1. α-cristobalite SiO2(101) with 4.9 single silanols per nm², reaction Zn-O-H* + Sn(NMe2)4 → Zn-O-Sn(NMe2)3* + HNMe2 (next cycle's ligand exchange; following O-H* + ZnMe2 → O-ZnMe* + CH4 and then O-ZnMe* + H2O → O-Zn(OH)* + CH4; the grafted Zn is bonded to one O and one OH of the surface), 1.63 nm² cell: r2SCAN+rVV10 H-N distance at the transition state (a bond that the reaction forms) 1.35 Å, Sn-O distance at the transition state (a bond that the reaction forms) 2.17 Å, O-H distance at the transition state (a bond that the reaction breaks) 1.18 Å, Sn-N distance at the transition state (a bond that the reaction breaks) 2.19 Å, lower bound on the transition state's imaginary frequency 988 cm-1